Crystal	Space group	System	measured	Theory	Remark	Result
SrFe$_2$PbO$_6$	P4/mmm	-	-	PBE	-	ΔE$_f$ -1.57 eV atom⁻¹
TiReS$_3$Se	P3m1	-	-	LDA	doubtful: it includes the strain energy of another functional's geometry	ΔE$_f$ -0.82 eV atom⁻¹
Sb$_3$B$_5$N$_8$	P3m1	-	-	PBE+D4	-	calculated E$_g$ 0.00 eV
Fe$_3$Ni$_2$	P4/mmm	(001) biaxial strain, ε$_∥$ = +2%, ε$_⊥$ = 0	unstrained Fe0.6Ni0.4 (alloy, Fm-3m): saturation moment per atom = 1.82 μB	PBEsol	-	net magnetization 1.77 Bohr magnetons per atom